Simulation summary

With LAK on r2SCAN geometries, we obtain for an H atom (neighbours Zn at 1.70 Å (which has 4 O); nearest O at 2.33 and 2.37 Å) with the most spin in its sphere at interstitial H (charge 0; as H on metal; nearest metals Zn at 1.7 Å, Ga at 2.4 Å, Zn at 2.5 Å, Ga at 2.8 Å and In at 3.0 Å) in amorphous InGaZnO4 (cooled at 270 K/ps) (remark: a learned potential made the glass; the structure isn't a minimum in HSE06; this form is never the stable one in HSE06) an isotropic hyperfine constant A_iso of ¹H of 887 MHz, a smallest-magnitude eigenvalue of the ¹H hyperfine matrix of 884 MHz, a principal value of A(¹H) with the second-largest magnitude of 888 MHz and a largest-magnitude eigenvalue of the ¹H hyperfine matrix of 890 MHz. Calculations on the removal of one surface atom as Ru(g) on F/Ru(0001) with 5.3 F atoms nm⁻² adsorbed on the originally clean surface (0.76 nm² cell) with rev-vdW-DF2//r2SCAN+rVV10 (remark: not checked against measurements; an upper bound) yield a ΔE_rem (minimum over sites found, any ligands supplied by the surface) of 7.79 eV. Calculations on a sodium interstitial defect in zincblende GeSi (with the pure elements as reservoirs) with rev-vdW-DF2 with HSE06 band edges (remark: a lower state may be missing; not checked against measurements) yield a defect formation energy with EF halfway between the VBM and CBM of 1.54 eV and a favored charge state for the Fermi level at the gap center of 1 e. Calculations on trimethylgallium adsorbed on a full inhibitor layer of (dimethylamino)trimethylsilane (bound by SiMe3(NMe2) + H* → SiC3H9* + C2H7N; 2.7 per nm²), less one molecule per cell, on a-Al₂O₃ with a surface OH coverage of 7.2 per nm² (1.11 nm² cell) with ωB97M-V//r2SCAN+rVV10 (remark: not checked against measurements; one patch of a glass that a learned potential made; the slab has a lower form) yield a molecular adsorption energy (negative if bound) of -1.31 eV. Calculations on the reaction C5H7O2* + H* → Hacac at a full inhibitor layer of acetylacetone (enol) (bound by Hacac + NH2* → C5H7O2* + NH3; 3.4 per nm²) on a-Si₃N₄ slab terminated by NH₂ (4.3 nm⁻²) and NH (4.3 nm⁻²) (1.16 nm² cell) with ωB97M-V//r2SCAN+rVV10 (remark: r2SCAN+rVV10 missed its lab check on layers' densities and losses; a higher saddle may lie on the way; from a constrained structure, not a true saddle; its edge-sharing tetrahedra may be unusually reactive; one patch of a glass that a learned potential made; the slab has a lower form) yield an Ea of 4.45 eV. With rev-vdW-DF2 with HSE06 band edges, we obtain for interstitial W in B-Ta2O5 in C2/c (with the pure elements as reservoirs) (remark: a lower state may be missing; an unsure finite-size correction; not checked against measurements) a defect formation energy with EF halfway between the VBM and CBM of -1.66 eV and a favored charge state for the Fermi level at the gap center of 6 e. Calculations on a free-standing (011) film of 8 cation layers cut from polar orthorhombic (Pca21) ZrO2 (polar axis c, at -3% biaxial strain, with 1 × (OH⁻ added on the positive face and H⁺ added on the negative face) per 36 Å² cell) with r2SCAN+rVV10 (remark: not checked against measurements; it may have no barrier to the lower form; sensitive to the arrangement of H; only metastable; the k-mesh can miss a band edge) yield an ionisation energy of the positively polarised face of 6.74 eV, an ionisation energy at the polarisation's negative face of 5.71 eV, an EA of the positively polarized surface of 3.16 eV, an EA (negative polar face) of 2.13 eV and a calculated energy band gap (counting any surface states) of 3.58 eV. Calculations on polar orthorhombic (Pca21) HfO2 with Ba on 6.25% of the cation sites and Mo on 6.25% of the cation sites (stress-free, one quasi-random Hf28Ba2Mo2O64 cell, single domain, axis 1 the long one and 3 along the polarization as counted from fluorite) with r2SCAN+rVV10 (remark: not checked against measurements; uncertain, as one strain is very soft) yield a 33 component of the piezoelectric strain tensor d of -4.0 pm/V, a 31 component of the piezoelectric strain tensor d of -13.0 pm/V, a 32 component of the piezoelectric strain tensor d of -0.4 pm/V, a 15 component of the piezoelectric strain tensor d of -4.2 pm/V and a 24 component of the piezoelectric strain tensor d of 8.7 pm/V. Calculations on an O atom (bonded to 1 In and 2 Ga; 1.74 Å from the defect) at interstitial H (charge +1; as a hydroxyl; nearest metals Zn at 2.3 Å, Zn at 2.5 Å, Ga at 2.5 Å, In at 2.9 Å and Ga at 3.0 Å) in amorphous 1:1:2 indium-gallium-zinc oxide with HSE06 on r2SCAN geometries (remark: such values missed their lab check; a learned potential made the glass) yield a C_Q (e²qQ/h) of ¹⁷O of -3.97 MHz. Calculations on rutile TiO₂ with 2 Ti replaced by Nd and 1 oxygen vacancy in a supercell of 12 formula units (lowest arrangement found, stress-free, space group P1, the ideal rutile cell's axes a ≤ b, single domain at 0 K and fixed strain) with r2SCAN+rVV10 with PBEsol's Born charges and ε∞ (remark: this method missed its lab check; the rutile cell is partly reconstructed; the rutile cell can't hold a distortion that may lower it; the cell is polar, so this may be a frozen ferroelectric's response; undoped rutile TiO2 comes out much too soft) yield a large-signal εr (E ∥ b, ±1 MV/cm) of 53.9, an induced polarization along b at 1 MV/cm (stiffer sense) of 4.59 μC/cm2, a charged energy density for a b-axis field of 1 MV/cm with the dielectrically stiffer polarity of 2.29 J/cm³, a change in polarization on applying 1 MV/cm along the softer of the ±b directions of 4.77 μC/cm2 and an energy stored per unit volume in a 1 MV/cm field along the softer of the ±b directions of 2.41 J/cm³. With harmonic transition-state theory on optB88-vdW//rev-vdW-DF2, we obtain for Cl atom transfer from adsorbed SiClI to the Si-terminated NbSi₂(101̄2) surface, leaving SiI* (remark: the same calculation in rev-vdW-DF2 missed its lab check on barriers; a pose with a barely broken bond is lower) a log10 kb (s⁻¹ per site, unit coverages) at 300 °C of 2.9. With transition-state theory on r2SCAN+rVV10, we obtain for HfCl4 adsorbed on a full inhibitor layer of butanethiol (bound by BuSH → C4H9S* + ½ H2; 5.4 per nm²), less one molecule per cell, on bare Pt(111) (1.67 nm² cell, gas at 10 Pa) (remark: not checked against measurements; with estimated vibrations) a log10 of the equilibrium fractional coverage by the intact molecule at 250 °C, ignoring reactions of -9.1. Calculations on wurtzite AlN with 16.7% Ca and 16.7% Zr on the cation sublattice ((0001) film at -1% biaxial strain, one quasi-random Al32Ca8Zr8N48 cell, single domain) with DFT-r2SCAN (remark: not checked against measurements) yield a stiffness tensor element c11 of 272 GPa, a stiffness tensor element c12 of 133 GPa, a stiffness tensor element c13 of 117 GPa, a stiffness tensor element c33 of 239 GPa and a stiffness tensor element c44 of 74 GPa. Calculations on a chromium interstitial defect in tritantalum pentanitride (Ta₃N₅) in No. 63 with r2SCAN with HSE06 band edges (remark: a lower state may be missing) yield a zero-phonon line for electron capture in charge state +3 of 1.16 eV, a Franck-Condon shift dFC for capture of an electron by a center of charge +3 of 0.82 eV, a mean phonon energy of the q → q − 1 electron-capture transition with q = +3 of 46 meV, a lower-bound Huang-Rhys factor for capture of an electron by the defect with charge +3 of 17.7 and a classical energy barrier to non-radiative electron capture by the defect in charge state +3 of 0.04 eV. Calculations on a C atom (bonded to 2 H, O and C) of intact adsorbed SiMe3(OEt) on Mo(110) (clean surface) (coverage 0.89 per nm²) with RPBE ΔSCF on r2SCAN+rVV10 geometries (remark: not checked against measurements) yield a core-level C 1s binding-energy shift (relative to C bonded to 2 H, O and C in gaseous SiMe3(OEt), after adding the adsorbate-free surface's work function) of -0.95 eV. Calculations on the reaction O-H* + SiMe2(NMe2)2 → O-SiMe2(NMe2)* + HNMe2 (first ligand exchange) on α-cristobalite SiO₂(101) terminated by 4.9 non-geminal single silanol groups per nm² (1.63 nm² cell) with HSE06-D3(BJ)//r2SCAN+rVV10 (remark: r2SCAN+rVV10 missed its lab check on barriers; a higher saddle may lie on the way) yield an activation barrier from the adsorbed state of 0.59 eV and an apparent barrier referenced to separated reactants of -0.41 eV.